NiInGaF6 (space group P312); r²SCAN+U; field gradient Vzz (Ni): 0.64 ×10²¹ V/m²; field gradient's asymmetry (Ni): 0.00; quadrupole coupling size (Ni): 2.49 MHz; highest NQR line (Ni): 1.25 MHz; field gradient Vzz (In): -3.04 ×10²¹ V/m²; field gradient's asymmetry (In): 0.00
Sc2AlMoO6 (space group R3); r²SCAN+U; nearest neighbours (Al–O): 1.90 Å; nearest neighbours (Sc–O): 2.03 Å; nearest neighbours (Mo–O): 2.10 Å
double perovskite Sr₂YSbO₆; r²SCAN shifted to the HSE06 gap; refractive index at 589 nm (nearly perpendicular to the ab plane): 1.89; refractive index at 589 nm (along b): 1.89; refractive index at 589 nm (at 4° from a): 1.90
Sr₂Ir₂ZnGa (space group Ibam, orthorhombic); r²SCAN; electrons per atom (filled shells, Ga 4p): 2.2; band centre from the Fermi level (filled shells, Ga 4p): -3.57 eV
FeRu₂Ir₃ (space group P2₁/m, monoclinic); r²SCAN; plasma frequency: 3.48 eV; rms Fermi velocity: 2.57 ×10⁵ m/s; resistivity times mean free path: 11.7 ×10⁻¹⁶ Ω m²; lowest plasma frequency: 3.07 eV; highest plasma frequency: 3.90 eV; resistivity times mean free path along best axis: 9.39 ×10⁻¹⁶ Ω m²
TaNbMo6 (space group Amm2); r²SCAN; states at the Fermi level per eV per atom of its element (Ta 5d): 0.28; states at the Fermi level per eV per atom of its element (Nb 4d): 0.32; states at the Fermi level per eV per atom of its element (Mo 4d): 0.35
BaTa(BF₄)F₆ (space group P2/c, monoclinic); r²SCAN; mean Bader basin volume (Ba): 24.0 Å³; mean Bader basin volume (Ta): 8.7 Å³; mean Bader basin volume (B): 1.0 Å³; mean Bader basin volume (F): 16.0 Å³
BaCaPtAl (space group R3m, rhombohedral); r²SCAN+rVV10; unscreened plasma energy of free electrons: 3.20 eV; least unscreened plasma energy over polarisations: 1.87 eV; lowest plasmon: 6.76 eV; plasmonic quality −ε1/ε2 at 633 nm: 0.95; sunlight absorbed by an opaque piece: 39 %; daylight through a 10 nm film: 46 %
ScNi3Si2 (space group P6/mmm); r²SCAN; unscreened plasma energy of free electrons: 4.63 eV; least unscreened plasma energy over polarisations: 3.27 eV; lowest plasmon: 18.75 eV; sunlight absorbed by an opaque piece: 47 %; daylight through a 10 nm film: 34 %; width of hyperbolic range: 0.00 eV
Ir₆ZnAl₅ (space group Cmmm, orthorhombic); r²SCAN; formation energy: -0.95 eV per atom
Ca₂LaRh₂ (space group Immm, orthorhombic); r²SCAN; mean Bader basin volume (Ca): 15.4 Å³; mean Bader basin volume (La): 25.4 Å³; mean Bader basin volume (Rh): 33.9 Å³
ZrPd₆Sn (space group P4/mmm, tetragonal); r²SCAN; elastic constant (C11): 252 GPa; elastic constant (C12): 135 GPa; elastic constant (C13): 138 GPa; elastic constant (C33): 243 GPa; elastic constant (C44): 88.5 GPa; elastic constant (C66): 86.7 GPa